Computed values

formula	space group	system	theory	remark	result	experiment
V(100) [Im-3m] contact on ZnAl2O4(100) [Fd-3m], fit 2	-	-	r2SCAN+rVV10 with HSE06 band edges	this method failed a lab check: a barrier's change between two metals on one substrate	electron injection barrier 1.02 eV; hole injection barrier 5.02 eV	-
film of PdTe(10-10) [P6_3/mmc] on AlGaAs2(100) [P-4m2] [zincblende (110)]	-	-	r2SCAN+rVV10	this method failed a lab check: work of separation	work of separation per unit area 1.01 J m-2	-
Ni(001)/ZrO2(−111) (baddeleyite structure)	-	-	r2SCAN+rVV10 with HSE06 band edges	-	electron injection barrier 1.79 eV	Ni on ZrO2 (cubic): Schottky barrier for electrons = 2.04 eV (single crystal, (001) face, yttria-stabilised, about 0.5 monolayer Al at interface, from gap 5.80 eV minus hole barrier, XPS)
Pnma Sb2S3(101) on Pm-3m SrTiO3(100), fit 3	-	-	r2SCAN+rVV10 with HSE06 band edges	-	ΔE_v (Sb2S3 relative to SrTiO3) 2.15 eV; ΔE_c (Sb2S3 relative to SrTiO3) 0.600 eV	-
film of Ag(100) [Fm-3m] on CuGaO2(01-12) [R-3m]	-	-	r2SCAN+rVV10	this method failed a lab check: work of separation	work of separation per unit area 1.00 J m-2	-
Ge0.875Si0.125/Ge0.71875Si0.28125 on a (001) Si substrate	-	-	HSE06 with spin–orbit coupling	-	ΔE_c (Ge0.71875Si0.28125 relative to Ge0.875Si0.125) -0.0706 eV; ΔE_v (Ge0.875Si0.125 relative to Ge0.71875Si0.28125) 0.167 eV; theoretical bandgap of Ge0.875Si0.125 0.534 eV; theoretical bandgap of Ge0.71875Si0.28125 0.630 eV	-
film of NiSb(10-10) [P6_3/mmc] on Sr2Ru3O10(110) [C2/m]	-	-	r2SCAN+rVV10	-	work of separation per unit area 1.75 J m-2; shortest distance across the interface 1.94 Å; contact potential difference (CPD) -0.987 eV	-
film of Nb3Ge(111) [Pm-3n] on InN(0001)A [P6_3mc]	-	-	r2SCAN+rVV10	-	shortest distance across the interface 1.98 Å; interface dipole potential 0.688 eV	-
film of AgLaOS(001) [P4/nmm] on ZnGa2Te4(001) [I-4], fit 2	-	-	r2SCAN+rVV10	-	work of separation per unit area 1.51 J m-2; shortest distance across the interface 2.26 Å; interface dipole potential -0.269 eV	-
film of Ti(0001) [P6_3/mmc] on BiVO4(110) [C2/c]	-	-	r2SCAN+rVV10	this method failed a lab check: work of separation	work of separation per unit area 4.45 J m-2	-
Ca2YO3 (calcium yttrium oxide)	#71	partner: Mg(0001), face: (0 1 0)	a learned potential, on a structure that it relaxed and DFT didn't	-	MLIP work of adhesion W_ad with Mg(0001) (MLIP-relaxed structure, no DFT relaxation) 1.32 J m-2	-
film of Pt3Ge2(101) [Pnma] on BeSe(100) [F-43m]	-	-	r2SCAN+rVV10	-	shortest distance across the interface 2.28 Å; interface dipole potential -0.0131 eV	-
film of MgGeP2(001) [I-42d] on BaZrO3(100) [Pm-3m]	-	-	r2SCAN+rVV10	-	work of separation per unit area 1.24 J m-2; shortest distance across the interface 1.72 Å; interface dipole potential 2.99 eV	-
Co2B(110) [I4/mcm] contact on MoO3(100) [Pnma]	-	-	r2SCAN+rVV10 with HSE06 band edges	this method failed a lab check: a barrier's change between two metals on one substrate	electron injection barrier 0.254 eV; hole injection barrier 2.95 eV	-
film of AlGa3N4(010) [Cm] [wurtzite (11-20)] on AlGaN2(100) [Pmc2_1] [wurtzite (11-20)]	-	-	r2SCAN+rVV10	-	work of separation per unit area 5.02 J m-2; shortest distance across the interface 1.88 Å; interface dipole potential 0.240 eV	-
film of NdRhO3(001) [Pnma] on SnO2(100) [P4_2/mnm]	-	-	r2SCAN+rVV10	-	work of separation per unit area 2.99 J m-2; shortest distance across the interface 1.98 Å; interface dipole potential -2.08 eV	-
P4/mmm TiAl(110) on Cmc21 SrBi2Ta2O9(100)	-	-	r2SCAN+rVV10	-	shortest distance across the interface 1.75 Å; interface dipole potential -1.95 eV	-
Pbcm CaNb2O4(010) on I4/mmm RbAgO(100), fit 2	-	-	r2SCAN+rVV10 with HSE06 band edges	-	ΔE_v (CaNb2O4 relative to RbAgO) 2.43 eV; ΔE_c (CaNb2O4 relative to RbAgO) 1.64 eV	-
Rh2Ge on top of GaAs(001)	-	-	r2SCAN with HSE06 band edges	this method failed a lab check: a barrier's change between two contacts on one III–V crystal; this method failed a lab check: a barrier's change between two nitrides or other such compounds on Si or Ge	electron injection barrier 0.687 eV; hole injection barrier 0.539 eV	-
film of Al2O3(11-23) [R-3c] on RbI(100) [Fm-3m]	-	-	r2SCAN+rVV10	-	work of separation per unit area 0.775 J m-2; shortest distance across the interface 2.63 Å; interface dipole potential 0.784 eV	-
film of Cu(111) [Fm-3m] on Ga2AsP(100) [P-4m2] [zincblende (110)], fit 3	-	-	r2SCAN+rVV10	this method failed a lab check: work of separation	work of separation per unit area 1.78 J m-2	-
P-6m2 MoC(11-20) on R-3 MgPSe3(0001)	-	-	r2SCAN+rVV10 with HSE06 band edges	this method failed a lab check: a barrier's change between two metals on one substrate	electron injection barrier 1.57 eV; hole injection barrier 1.43 eV	-
In(101)/Sc2O3(110) (bixbyite structure)	-	-	r2SCAN+rVV10	this method failed a lab check: a work of adhesion's change between two substrates	interface separation energy 0.800 J m-2; effective work of adhesion min(W_sep, 2γ_metal) 0.800 J m-2; Young's contact angle 56.8 degrees	-
GaSb0.5As0.5/Al0.4375Ga0.5625As0.25Sb0.75 on a (001) InAs substrate	-	-	HSE06 with spin–orbit coupling	-	ΔE_c (Al0.4375Ga0.5625As0.25Sb0.75 relative to GaSb0.5As0.5) 0.602 eV; ΔE_v (GaSb0.5As0.5 relative to Al0.4375Ga0.5625As0.25Sb0.75) 0.141 eV; theoretical bandgap of GaSb0.5As0.5 0.299 eV; theoretical bandgap of Al0.4375Ga0.5625As0.25Sb0.75 1.04 eV	-
Fm-3m Al(110) on P-1 Ca2V2O7(101), fit 3	-	-	r2SCAN+rVV10	-	shortest distance across the interface 1.80 Å; interface dipole potential 0.685 eV	-
film of YCo5(0001) [P6/mmm] on K3P(0001) [P6_3/mmc]	-	-	r2SCAN+rVV10	-	shortest distance across the interface 3.34 Å; interface dipole potential 2.58 eV	-
film of NiBr2(0001) [R-3m] on Si(110) [Fd-3m], fit 2	-	-	r2SCAN+rVV10	-	work of separation per unit area 0.222 J m-2; shortest distance across the interface 3.60 Å; interface dipole potential 0.0263 eV	-
film of NiTi on Al2O3	-	-	r²SCAN	a learned potential made the glass	workfunction of the detached gate metal 3.59 eV; work of adhesion W_ad for rigid separation 2.91 J m-2	-
SnO/W0.5Mo0.5Te2 heterobilayer	-	-	r2SCAN+rVV10	-	E_b 13.1 meV Å⁻²; d_interlayer 3.96 Å; interface dipole energy -0.0107 eV	-
I4/mmm Cs2HgO2(001) on P63/mmc MoTe2(0001)	-	-	r2SCAN+rVV10 with HSE06 band edges	-	ΔE_v (Cs2HgO2 relative to MoTe2) 0.197 eV; ΔE_c (Cs2HgO2 relative to MoTe2) 2.40 eV	-
Pmn21 Cu2HgSiSe4(110) on I41/amd CaCrO4(110)	-	-	r2SCAN+rVV10 with HSE06 band edges	-	ΔE_v (Cu2HgSiSe4 relative to CaCrO4) 2.65 eV; ΔE_c (Cu2HgSiSe4 relative to CaCrO4) 0.129 eV	-
Na2O(110) [Fm-3m]/ZnSe(110) [F-43m] heterojunction	-	-	r2SCAN+rVV10 with HSE06 band edges	-	ΔE_v (Na2O relative to ZnSe) -2.09 eV; ΔE_c (Na2O relative to ZnSe) -0.839 eV	-